Calculated properties

PBE predicts that orthorhombic CdSnTe2 (No. 65) (+3% shear strain between [010] and [001]) (remark: doubtful) has a mean density of states in a window of roughly ±0.4 eV centred on EF of 0.216 states/eV per atom.
PBE gives tetragonal PrNi2AsP (No. 129) a formation energy from the elements of -0.91 eV/atom.
PBEsol predicts that tetragonal LaFeSi (No. 129) (at 10 GPa) has a unit-cell edge length a of 3.956 Å, a cell parameter along the c axis of 6.575 Å, a crystal density of 7.194 g/cm³, an average nearest-neighbor distance of 2.485 Å, a minimum first-shell distance around Si of 2.262 Å and a maximum first-shell bond length around silicon of 2.262 Å. Measurements on LaFeSi (Cu2Sb type, P4/nmm) at ambient pressure find a = 4.052, c = 7.179 Å.
PET-MAD-S 1.6 (machine-learned potential) gives tetragonal CaH2 (No. 136) a bulk modulus K of 35 GPa.